Simulation summary

With r²SCAN, we obtain for TiMo$_{2}$Ga$_{2}$ (space group No. 127) a CIE L* of 76, a colour parameter a* of 2, a CIELAB yellow-blue coordinate b* of -2 and a chroma C* of 3.
With r²SCAN, we obtain for YPt$_{7}$ (space group No. 225) an unscreened plasma frequency of 5.72 eV, an RMS Fermi velocity of 4.22 ×10⁵ m/s and a ρ·λ of 7.49 ×10⁻¹⁶ Ω m².
With r²SCAN+U, we obtain for BaFe2O4 (space group P6322) a crystallographic density D$_{x}$ of 4.56 g cm⁻³. Experimentally, BaFe2O4 (hexagonal, P63/mmc) has a density of 4.78 g/cm³ (298 K, X-ray).
Calculations on CrRh3As4 (space group Pm) with r²SCAN yield a C11 of 228 GPa, a C12 of 108 GPa, a C13 of 105 GPa, a C22 of 217 GPa, a C23 of 99.6 GPa and a C33 of 212 GPa.
Calculations on MgCu2Au2 (space group C2/m) with r²SCAN yield an unscreened plasma frequency of 8.02 eV, an RMS Fermi velocity of 11.6 ×10⁵ m/s, a ρ·λ of 8.97 ×10⁻¹⁶ Ω m², a smallest principal plasma frequency of 7.79 eV, a largest principal plasma frequency of 8.38 eV and a resistivity–mean free path product along the best axis of 8.19 ×10⁻¹⁶ Ω m².
Calculations on Na$_{2}$CuFeF$_{7}$ (space group No. 9) with r²SCAN+U yield an energy offset ΔE to the next same-spin valence band of 0.00 eV.
With r²SCAN, we obtain for Fe$_{25}$Si$_{9}$ (space group No. 147) a ⟨V$_{Bader}$⟩(Fe) of 11.1 Å3 and a ⟨V$_{Bader}$⟩(Si) of 12.8 Å3.
With r²SCAN, we obtain for Sc$_{3}$Re$_{2}$Si$_{4}$ (space group No. 15) a C46 of 1.2 GPa.